Computed values

Formula, Space group, Method, Volume [Å³/atom]
trigonal ordered Sr0.5Ca0.5AuSn, P-3m1, SevenNet-0 (machine-learned potential), 26.4
Mg6In2N, Fm-3m, rev-vdW-DF2, 19.2